Calculated properties

Ni2Ge3O8 (space group C2/m), (110) surface, 14.6 Å film
functional: PBEsol
net spin moment: 0.31 Bohr magnetons per atom

cobalt metal (Co) (space group R-3m), (0001)-oriented surface, 22.6 Å film
functional: MEAM (force field)
specific surface energy: 1.74 J m⁻²
measured: Co (Fm-3m): mean surface energy 2.282 J/m² (high temperature, near melting point)

Hg2 S1 Se3 Te1 Zn3 (space group Pm)
functional: PET-OMAD-S (machine-learned potential)
enthalpy of formation: -0.41 eV per atom

Ge9 Sn7 (space group P3m1), neutral missing Sn atom (site 7 of 7), 48-atom cell
functional: r²SCAN
computed occupied-unoccupied gap: 0.000 eV

cubic pyrochlore calcium pyrotantalate, O-site Ge (next to 4 Ca), 1 in 28
functional: MS-PBEl
remark: doubtful: it includes the strain energy of another functional's geometry
ΔE_sub: 9.87 eV

CrNi5 (space group Amm2)
functional: PBEsol
D(E) averaged from about 0.4 eV below to about 0.4 eV above EF: 1.616 states/eV per atom
spin polarisation near the Fermi level: -7.04 %
highest spin magnetic moment among all atomic sites: 0.312 μB

TiNbGe (space group I4/mmm), W substituting for Nb, 1 in 10
functional: PBEsol
ΔE_sub: 0.47 eV

InGa2P2Sb (space group Imm2)
functional: r²SCAN
computed band gap: 0.48 eV

In1 Ni2 Zr2 (space group Cmmm)
functional: LDA
D(E) averaged from about 0.2 eV below to about 0.2 eV above EF: 0.733 states/eV per atom

Ag2Bi2O2SSe (space group P4mm), Cl substituting for S, 1 in 4
functional: r2SCAN+D3(BJ)
a: 3.976 angstrom
c lattice constant: 9.294 angstrom
mean dopant-site bond length (CN = 4): 2.853 angstrom
volumetric strain based on volume per atom: 1.429 %

Fe1 S4 Yb2 (space group I4_1/amd), Fe-site Ag, 1 in 4
functional: BEEF-vdW
remark: 4f moments left out
D(E) averaged from about 0.4 eV below to about 0.4 eV above EF: 0.318 states/eV per atom
spin polarisation near the Fermi level: -94.90 %
total spin magnetic moment of the cell: 13 μB
highest spin magnetic moment among all atomic sites: 3.348 μB

BaCdBiF (space group P4/nmm)
functional: SevenNet-l3i5+D3(BJ) (machine-learned potential)
remark: doubtful: the cell is unstable against strain in DFT
bulk modulus B0: 52 GPa

Ag1 Au10 Sb2 Zn1 (space group I4/mmm)
functional: LDA
D(E) averaged from about 0.4 eV below to about 0.4 eV above EF: 0.387 states/eV per atom

Co4NiAg3 (space group Cmmm)
functional: EAM (force field)
ΘD (elastic): 310.8 K

Al3 Ga3 In1 Sb7 (space group Imm2), neutral missing Ga atom (site 1 of 3), 28-atom cell, from the pure elements
functional: PET-OMAD-S (machine-learned potential)
defect formation energy: 2.27 eV

As5 In7 Sb2 (space group Cm)
functional: HSE06
computed occupied-unoccupied gap: 0.000 eV

Cs1 Na2 S4 Ta1 (space group I-42m), Na-site Ca, 1 in 8
functional: r²SCAN
a: 7.262 angstrom
c lattice constant: 8.986 angstrom
mean dopant-site bond length (CN = 4): 2.756 angstrom
volumetric strain based on volume per atom: -0.046 %

Mo4 Re1 S9 Te1 (space group Cm)
functional: LDA
net spin moment: 0.00 Bohr magnetons per atom

InAlS2 (space group C2), (100) surface, 15.0 Å film
functional: optB88-vdW
remark: doubtful: it includes the strain energy of another functional's geometry
specific surface energy: 0.27 J m⁻²

Ag1 Cu2 Mg3 (space group P4/mmm), neutral missing Cu atom, 24-atom cell, from the pure elements
functional: r2SCAN-L
remark: doubtful: it includes the strain energy of another functional's geometry
defect formation energy: 0.52 eV

Al1 Fe6 Ga1 (space group P4/mmm), Al-site Ge, 1 in 4
functional: r2SCAN-L
D(E) averaged from about 0.4 eV below to about 0.4 eV above EF: 0.499 states/eV per atom
spin polarisation near the Fermi level: -41.01 %
total spin magnetic moment of the cell: 55.84 μB
highest spin magnetic moment among all atomic sites: 2.432 μB

Ag3 O2 (space group R-3m)
functional: PBEsol
computed band gap: 0.00 eV

Ag2SnSb (space group P21/m), neutral Sn vacancy, 32-atom cell, from the pure elements
functional: r²SCAN
defect formation energy: 0.44 eV

In1 Lu1 Pd6 Sc3 Y1 (space group Imm2)
functional: PBEsol
bulk modulus B0: 118 GPa

(010)-oriented As1 Bi1 Ru1 surface (space group P2_1/c), 12.9 Å film
functional: PBEsol
D(E) averaged from about 0.2 eV below to about 0.2 eV above EF: 0.545 states/eV per atom

Pd1 Sb2 U1 (space group P4/nmm), neutral missing Pd atom, 32-atom cell
functional: r²SCAN
remark: doubtful: the cells may be in different spin or electronic states, so their differences needn't come from the stated change
D(E) averaged from about 0.4 eV below to about 0.4 eV above EF: 0.701 states/eV per atom

Mo1 Se1 Te3 W1 (space group Pmn2_1), sheet, 1 layer
functional: SCAN
directionally averaged hole effective mass (harmonic mean): 0.533 m₀

(110)-oriented Rh1 Zn4 Zr5 surface (space group P4/mmm), 9.4 Å film
functional: LDA
remark: doubtful: it includes the strain energy of another functional's geometry
specific surface energy: 2.14 J m⁻²

beta-gallium(II) selenide (space group P6_3/mmc), Se-site B, 1 in 16
functional: r2SCAN+D3(BJ)-ATM
remark: doubtful: the moment doesn't fit the electron count, so bands are partly filled on this k-mesh
total spin magnetic moment of the cell: 0.842 μB
highest spin magnetic moment among all atomic sites: 0.076 μB

O4 Ti1 V1 (space group P2_1/m)
functional: PBEsol+SOC
net spin moment: 0.17 Bohr magnetons per atom

InCu2Ga (space group P4/mmm)
functional: LDA
computed band gap: 0.00 eV

(11-20)-oriented C4 Mo2 Ta1 W1 surface (space group P3m1), 5.8 Å film
functional: r²SCAN
specific surface energy: 3.46 J m⁻²